DFT results

| Crystal | Symmetry | Method | Energy of mixing from TaNbCr3Co and TaNbCr3Ni in the P2/m structure [meV/atom] |
|---|---|---|---|
| monoclinic Co1 Cr6 Nb2 Ni1 Ta2 | P2/m | SevenNet-l3i5 (machine-learned potential) | 0.157 |